| crystal | symmetry | functional | result |
|---|---|---|---|
| Ca2MgRh2 | P4/mbm | r2SCAN | average Bader volume per Ca atom 14.1 Å^3; average Bader volume per Mg atom 9.7 Å^3; average Bader volume per Rh atom 34.1 Å^3 |
| orthorhombic Ti3VPd intermetallic | Ima2 | r2SCAN | average Bader volume per Ti atom 13.3 Å^3; average Bader volume per V atom 15.8 Å^3; average Bader volume per Pd atom 24.9 Å^3 |
| tetragonal Ta2RuAu intermetallic | I4/mmm | r2SCAN | average Bader volume per Ta atom 14.1 Å^3; average Bader volume per Ru atom 17.5 Å^3; average Bader volume per Au atom 19.5 Å^3 |
| thortveitite-type cobalt pyroarsenate | - | r²SCAN+U | average Bader volume per Co atom 10.1 Å^3; average Bader volume per As atom 7.1 Å^3; average Bader volume per O atom 13.9 Å^3 |
| hexagonal NiPd3 intermetallic | P6_3/mmc | r2SCAN | average Bader volume per Ni atom 11.1 Å^3; average Bader volume per Pd atom 15.2 Å^3 |
| orthorhombic La2Co3Ga intermetallic | Fmmm | r2SCAN | average Bader volume per La atom 22.8 Å^3; average Bader volume per Co atom 19.1 Å^3; average Bader volume per Ga atom 21.3 Å^3 |
| tetragonal V2FeNiIr2Al2 | P-4m2 | r2SCAN | average Bader volume per V atom 9.2 Å^3; average Bader volume per Fe atom 12.9 Å^3; average Bader volume per Ni atom 13.5 Å^3; average Bader volume per Ir atom 24.5 Å^3; average Bader volume per Al atom 5.2 Å^3 |
| monoclinic barium lead chloride (Ba5Pb3Cl) | C2/m | r2SCAN | average Bader volume per Ba atom 32.7 Å^3; average Bader volume per Pb atom 56.8 Å^3; average Bader volume per Cl atom 31.9 Å^3 |
| rhombohedral lanthanum yttrium arsenide (La5Y3As8) | R-3m | r²SCAN+rVV10 | average Bader volume per La atom 22.4 Å^3; average Bader volume per Y atom 16.3 Å^3; average Bader volume per As atom 34.9 Å^3 |
| triclinic C13H18N2O2S | P-1 | r²SCAN+rVV10 | average Bader volume per C atom 9.6 Å^3; average Bader volume per H atom 6.4 Å^3; average Bader volume per O atom 17.4 Å^3; average Bader volume per N atom 13.5 Å^3; average Bader volume per S atom 5.6 Å^3 |
| hexagonal Zr2CAs | P6_3/mmc | r2SCAN | average Bader volume per Zr atom 13.0 Å^3; average Bader volume per C atom 16.0 Å^3; average Bader volume per As atom 24.1 Å^3 |
| monoclinic strontium mercury bismuth phosphide (Sr2HgBiP) | P2_1/m | r²SCAN+rVV10 | average Bader volume per Sr atom 21.5 Å^3; average Bader volume per Hg atom 32.8 Å^3; average Bader volume per Bi atom 50.1 Å^3; average Bader volume per P atom 35.4 Å^3 |
| orthorhombic sodium calcium copper bromide (Na2CaCuBr5) | Cmc2_1 | r²SCAN+rVV10 | average Bader volume per Na atom 10.7 Å^3; average Bader volume per Ca atom 13.3 Å^3; average Bader volume per Cu atom 15.0 Å^3; average Bader volume per Br atom 37.9 Å^3 |
| monoclinic sodium silver yttrium fluoride (NaAg2YF6) | C2/m | r2SCAN | average Bader volume per Na atom 7.7 Å^3; average Bader volume per Ag atom 20.7 Å^3; average Bader volume per Y atom 12.1 Å^3; average Bader volume per F atom 14.7 Å^3 |
| cubic Ra2EuTeO6 | Fm-3m | r2SCAN | average Bader volume per Ra atom 26.7 Å^3; average Bader volume per Eu atom 16.2 Å^3; average Bader volume per Te atom 8.9 Å^3; average Bader volume per O atom 14.3 Å^3 |
| tetragonal cadmium antimonide (CdSb2) | P4_32_12 | r²SCAN+rVV10 | average Bader volume per Cd atom 27.9 Å^3; average Bader volume per Sb atom 39.0 Å^3 |
| monoclinic CuAsP | P2_1/c | r2SCAN | average Bader volume per Cu atom 14.4 Å^3; average Bader volume per As atom 20.7 Å^3; average Bader volume per P atom 18.2 Å^3 |
| tetragonal vanadium cobalt gallium antimonide (V2Co2GaSb) | I-42d | r2SCAN | average Bader volume per V atom 11.0 Å^3; average Bader volume per Co atom 14.9 Å^3; average Bader volume per Ga atom 15.6 Å^3; average Bader volume per Sb atom 21.6 Å^3 |
| triclinic C14H14N2S3 | P-1 | r²SCAN+rVV10 | average Bader volume per C atom 10.5 Å^3; average Bader volume per H atom 6.1 Å^3; average Bader volume per N atom 13.7 Å^3; average Bader volume per S atom 27.3 Å^3 |
| orthorhombic platinum lead selenide (Pt3Pb2Se2) | Cmcm | r2SCAN | average Bader volume per Pt atom 21.9 Å^3; average Bader volume per Pb atom 23.7 Å^3; average Bader volume per Se atom 24.1 Å^3 |
| Ca2MgCu3 | R-3m | r2SCAN | average Bader volume per Ca atom 14.8 Å^3; average Bader volume per Mg atom 9.4 Å^3; average Bader volume per Cu atom 25.7 Å^3 |
| monoclinic cesium cerium bismuth sulfide (Cs2CeBi2S6) | C2/m | r²SCAN+rVV10 | average Bader volume per Cs atom 37.8 Å^3; average Bader volume per Ce atom 18.7 Å^3; average Bader volume per Bi atom 22.1 Å^3; average Bader volume per S atom 32.9 Å^3 |
| trigonal Ti4CSb2N | P-3m1 | r2SCAN | average Bader volume per Ti atom 9.7 Å^3; average Bader volume per C atom 14.3 Å^3; average Bader volume per Sb atom 26.0 Å^3; average Bader volume per N atom 12.4 Å^3 |
| monoclinic V8C2N | C2/m | r2SCAN | average Bader volume per V atom 11.6 Å^3; average Bader volume per C atom 11.1 Å^3; average Bader volume per N atom 9.4 Å^3 |